At the r2SCAN+rVV10 level, a neutral N interstitial (N_{i}) in tetragonal Ni6In2N in P4/mmm, no. 123 (36-atom cell, from the pure elements) shows a ΔE_f of 2.29 eV.

At the DFT (LDA) level, rhombohedral Ca2NH (11-20) in R-3m, no. 166 (14.1 Å film) shows an electron affinity χ of 1.85 eV.

According to HISS, a 2D form of monoclinic ScSb5Se6Te3 in Cm, no. 8 (2 layers) has a theoretical minimum direct band gap of 0.702 eV.

At the DFT (LDA) level, a N atom occupying an O lattice site (N_{O}) (site 2 of 3) in tetragonal KLaTi2O6 in P4/mmm, no. 123 (4.17% N) shows a net μ_spin per cell of 1 μ_B and a maximum atom-resolved spin moment of 0.671 μ_B.

According to DFT (PBEsol), cubic Rh2ZnGe (110) in Fm-3m, no. 225 (10.6 Å film) has a WF of 4.95 eV.

According to DFT (r2SCAN), orthorhombic Ba3PbV2O8 in Amm2, no. 38 has a mean interatomic distance between lead and its 9 nearest neighbouring atoms of 2.727 angstrom.

At the r2SCAN+rVV10 level, Ge substituting for O (site 3 of 3) in Ba5Ta4O15 in P-3m1 (1 in 15) (remark: doubtful: the moment doesn't fit the electron count, so bands are partly filled on this k-mesh) shows a theoretical width of the largest electronic gap close to E_F of 0.789 eV and a theoretical HOMO-LUMO gap of 0.000 eV. Measurements on undoped Ba5Ta4O15 (layered perovskite type, P-3m1) find a band gap of 3.9 eV (powder).

At the DFT (r2SCAN) level, a neutral vacancy on the Cu sublattice (V_{Cu}) in hexagonal Y2AuCuSi2 in P-6m2, no. 187 (24-atom cell) shows an average outward relaxation of the first-neighbor shell around the defect of 0.027 angstrom and a maximum host-atom displacement of 0.050 angstrom.

According to rVV10, hexagonal Ga2S3 has a theoretical width of the largest electronic gap close to E_F of 1.651 eV and a theoretical HOMO-LUMO gap of 1.651 eV. As measured, Ga2S3 (α, monoclinic, Cc) has an optical gap of 3.44 eV.

According to hybrid DFT (HSE06), Au substituting for Ru in WRu12 in Im-3 (1 in 24) (remark: doubtful: it includes the strain energy of another functional's geometry) has a substitution energy E_sub of 0.62 eV.

According to PBEsol+D3(BJ), Te substituting for Se (site 1 of 3) in a sheet of GaSe (1 in 18) has an ionization potential of 5.50 eV.

At the DFT (PBEsol) level, tetragonal In2AsBi (110) in I-42d, no. 122 (4.6 Å film) shows a theoretical minimum direct band gap of 1.350 eV.

According to PET-OMAD-S (machine-learned potential), tetragonal ZrTiSi (001) in I4/mmm, no. 139 (7.3 Å film) has a surface energy per unit area of 1.53 J m-2.

At the PET-OMat-S+D3(BJ) (machine-learned potential) level, a Cd atom occupying a Si lattice site (Cd_{Si}) in Zn2SiO4 phase II (1 in 4) shows a substitution energy E_sub of 9.76 eV.

According to DFT (r2SCAN), Sb substituting for Se (site 3 of 7) in Ta2W2SSe7 in P3m1 (1 in 21) (remark: doubtful: it includes the strain energy of another functional's geometry) has a substitution energy E_sub of 2.31 eV.

At the PET-OMAD-S (machine-learned potential) level, tetragonal Ca4Sb2N in I4/mmm, no. 139 shows a bulk modulus of 48 GPa.

According to DFT (PBEsol), a Co atom occupying a Pd lattice site (Co_{Pd}) in tetragonal Nb2MnPd in P4/mmm, no. 123 (1 in 8) has a substitution energy E_sub of 0.95 eV.

At the hybrid DFT (HSE06) level, a (010) film of Mn2GeO4 (about 14 Å thick) (remark: not the ground state; doubtful) shows a theoretical band gap E_g of 1.66 eV.

At the DFT (PBEsol) level, hexagonal NiIn6Bi2 (10-10) in P-62m, no. 189 (20.6 Å film) (remark: doubtful) shows a density of states N(E) averaged over approximately E_F ± 0.2 eV of 0.471 states/eV per atom.

According to DFT (PBEsol), a neutral vacancy on the Rb sublattice (V_{Rb}) (site 3 of 3) in rhombohedral Rb3BiF6 in R3, no. 146 (30-atom cell) has a net μ_spin per cell of 1 μ_B and a maximum atom-resolved spin moment of 0.167 μ_B.

According to hybrid DFT (HSE06), Sc substituting for Pd (site 1 of 2) in D022 NbPd3 in I4/mmm (1 in 27) has a density of states N(E) averaged over approximately E_F ± 0.4 eV of 0.422 states/eV per atom.

At the DFT (PBEsol) level, Ba2MgPd4In3 in C222 shows a density of states N(E) averaged over approximately E_F ± 0.4 eV of 0.532 states/eV per atom.

At the hybrid DFT (HSE06) level, a Se atom occupying a Sb lattice site (Se_{Sb}) in cubic AuSnSb in P213, no. 198 (1 in 8) shows a density of states N(E) averaged over approximately E_F ± 0.4 eV of 0.296 states/eV per atom.

According to DFT (PBEsol), a film with its surfaces parallel to the (110) planes of RhPt2Al3 (about 8 Å thick, with Cu for the outermost Al) has a WF of 4.92 eV.

According to rSCAN, a neutral Zr antisite on the Pd site (Zr_{Pd}) in tetragonal Zr2Nb2Pd in I4/mmm, no. 139 (25-atom cell, from the pure elements) (remark: doubtful: it includes the strain energy of another functional's geometry) has a ΔE_f of 2.52 eV.

At the DFT (PBEsol) level, the (100) surface of NpAs2 in P4/nmm (9.8 Å film) shows a net magnetic moment μ of 0.98 Bohr magnetons per atom.

According to SG4, ScAg2Zn in Cmcm (remark: doubtful: it includes the strain energy of another functional's geometry) has a ΔH_f of -0.21 eV/atom.

According to DFT (PBEsol), the (10-10) surface of LaScNi2Sn2 in P-3m1 (15.3 Å film) has a surface energy per unit area of 1.72 J m-2.

According to DFT (r2SCAN), the (11-20) surface of In3AlN3P in P3m1 (7.1 Å film) has a surface energy per unit area of 0.63 J m-2.

According to DFT (r2SCAN), tetragonal Ti4Rh5Cu in P4/mmm, no. 123 has a density of states N(E) averaged over approximately E_F ± 0.4 eV of 0.814 states/eV per atom.

At the r2SCAN+SOC level, hexagonal Ag2PdSn (11-20) in P-6m2, no. 187 (4.5 Å film) shows a WF of 4.38 eV.

According to DFT (r2SCAN), triclinic Sn2HgBi2 (100) in P-1, no. 2 (8.8 Å film) has a WF of 4.34 eV.